cubic LaCd(100) on stannite Cu2CdSnTe4(001) by r2SCAN+rVV10 with HSE06 band edges (remark: this method failed a lab check: a barrier's change between two metals on one substrate) → Schottky barrier height for electrons 0.48 eV, Schottky barrier height for holes 0.04 eV
Fm-3m NbN(100) on Pnma GdScO3(100) by r2SCAN+rVV10 with HSE06 band edges (remark: this method failed a lab check: a barrier's change between two metals on one substrate; 4f levels left out) → Schottky barrier height for electrons 2.21 eV, Schottky barrier height for holes 4.08 eV